DFT results

Within r²SCAN, HfTi2Te (hafnium titanium telluride) [Pnma, No. 62] is found to have a maximum ρλ over the transport axes of 26.6 ×10⁻¹⁶ Ω m² and a spin polarization of the current of 4 %.
the Zr-Pt-In compound Zr2PtIn [P4/mmm, No. 123] was studied in r²SCAN, where its maximum ρλ over the transport axes equals 14.9 ×10⁻¹⁶ Ω m².
Within r²SCAN, Sc2Pd9Bi [P4/mmm] is found to have a maximum ρλ over the transport axes of 52.0 ×10⁻¹⁶ Ω m².
Within r²SCAN, the Cu-Ag-Zn compound Cu6AgZn12 [R-3, No. 148] is found to have a maximum ρλ over the transport axes of 9.27 ×10⁻¹⁶ Ω m².
La4CuTe3 (lanthanum copper telluride) [Cmmm, No. 65] was studied in r2SCAN+rVV10, where its maximum ρλ over the transport axes equals 51.1 ×10⁻¹⁶ Ω m² and its spin polarization of the current equals -18 %.
Within r²SCAN, Sc3AuSi3 (scandium gold silicide) [C2/m, No. 12] is found to have a maximum ρλ over the transport axes of 45.0 ×10⁻¹⁶ Ω m².
Nb2Mo4Al3C3 (niobium molybdenum aluminum carbide) [C2/c, No. 15] was studied in r²SCAN, where its maximum ρλ over the transport axes equals 27.0 ×10⁻¹⁶ Ω m².
Within r²SCAN, the Rh-Cu-Sn compound Rh2CuSn [P4/mmm, No. 123] is found to have a maximum ρλ over the transport axes of 17.0 ×10⁻¹⁶ Ω m².
PdPt7Bi2Sb2 (palladium platinum bismuth antimonide) [I4/mmm, No. 139] was studied in r²SCAN, where its maximum ρλ over the transport axes equals 33.7 ×10⁻¹⁶ Ω m².
La2Au4Al3Ge (lanthanum gold aluminum germanide) [P-4m2, No. 115] was studied in r²SCAN, where its maximum ρλ over the transport axes equals 26.6 ×10⁻¹⁶ Ω m².
Within r2SCAN+rVV10, Y3PtTe (yttrium platinum telluride) [P21/m, No. 11] is found to have a maximum ρλ over the transport axes of 62.9 ×10⁻¹⁶ Ω m².
Within r²SCAN, the Ni-Pd-Zn compound NiPd6Zn5 [Cmmm, No. 65] is found to have a maximum ρλ over the transport axes of 31.0 ×10⁻¹⁶ Ω m².
the Sr-Mg-Zn compound Sr3Mg5Zn6 [Immm, No. 71] was studied in r²SCAN, where its maximum ρλ over the transport axes equals 26.1 ×10⁻¹⁶ Ω m².
Within r²SCAN, HfMnP (hafnium manganese phosphide) [Pnma, No. 62] is found to have a maximum ρλ over the transport axes of 60.6 ×10⁻¹⁶ Ω m² and a spin polarization of the current of -35 %.
the Ta-Ni compound Ta2Ni [Fmmm, No. 69] was studied in r²SCAN, where its maximum ρλ over the transport axes equals 12.3 ×10⁻¹⁶ Ω m².
Within r²SCAN, Au2PbP2 (gold lead phosphide) [Cmcm, No. 63] is found to have a maximum ρλ over the transport axes of 19.4 ×10⁻¹⁶ Ω m².
ZrRuSi (zirconium ruthenium silicide) [Pnma, No. 62] was studied in r²SCAN, where its maximum ρλ over the transport axes equals 41.3 ×10⁻¹⁶ Ω m².
Ti5Al2Sn [I4/mcm] was studied in r²SCAN, where its maximum ρλ over the transport axes equals 28.9 ×10⁻¹⁶ Ω m² and its spin polarization of the current equals 23 %.
Within r²SCAN, NiPdAs6 (nickel palladium arsenide) [C2/m, No. 12] is found to have a maximum ρλ over the transport axes of 19.0 ×10⁻¹⁶ Ω m².
Ti8ZnC4 (titanium zinc carbide) [C2/m, No. 12] was studied in r²SCAN, where its maximum ρλ over the transport axes equals 26.5 ×10⁻¹⁶ Ω m².
Ca2AuGa3Al4 [P-4m2] was studied in r²SCAN, where its maximum ρλ over the transport axes equals 91.0 ×10⁻¹⁶ Ω m².
Within r²SCAN, W3Cr3B4 (tungsten chromium boride) [Amm2, No. 38] is found to have a maximum ρλ over the transport axes of 21.1 ×10⁻¹⁶ Ω m².
the Fe-Ni-Pt compound FeNiPt3 [C2/c, No. 15] was studied in r²SCAN, where its maximum ρλ over the transport axes equals 14.6 ×10⁻¹⁶ Ω m² and its spin polarization of the current equals 60 %.
BaPdPtAl [R3m] was studied in r²SCAN, where its maximum ρλ over the transport axes equals 34.6 ×10⁻¹⁶ Ω m².
Within r²SCAN, Pd12In3Ga [P4/mmm] is found to have a maximum ρλ over the transport axes of 14.8 ×10⁻¹⁶ Ω m².
LaPdAlSi2 (lanthanum palladium aluminum silicide) [I-4m2, No. 119] was studied in r²SCAN, where its maximum ρλ over the transport axes equals 38.9 ×10⁻¹⁶ Ω m².
Within r²SCAN, NbMoSi4 (niobium molybdenum silicide) [P2, No. 3] is found to have a maximum ρλ over the transport axes of 48.4 ×10⁻¹⁶ Ω m².
Within r²SCAN, the Ni-Pd-Cu compound NiPd5Cu2 [Pbam, No. 55] is found to have a maximum ρλ over the transport axes of 14.6 ×10⁻¹⁶ Ω m² and a spin polarization of the current of 40 %.
Within r²SCAN, the Au-Ga-Sn compound Au4Ga3Sn3 [P3m1, No. 156] is found to have a maximum ρλ over the transport axes of 20.7 ×10⁻¹⁶ Ω m².
Within r²SCAN, Sc2Ti4Sn3N3 [C2/c] is found to have a maximum ρλ over the transport axes of 42.1 ×10⁻¹⁶ Ω m².
Within r²SCAN, Ca2MgN (calcium magnesium nitride) [R-3m, No. 166] is found to have a maximum ρλ over the transport axes of 357 ×10⁻¹⁶ Ω m².
LaPt [Cmcm] was studied in r²SCAN, where its maximum ρλ over the transport axes equals 16.3 ×10⁻¹⁶ Ω m².